{"compound": "amorphous InGaZnO4 of low density (5.53 g/cm³)", "system": "O atom (bonded to 2 In and 1 Ga at 1.85 to 2.06 Å), defect-free, quenched sample 5", "method": "r2SCAN", "remark": "such values missed their lab check; a learned potential made the glass", "¹⁷O quadrupolar coupling constant C_Q [MHz]": 4.19, "η_Q": 0.58}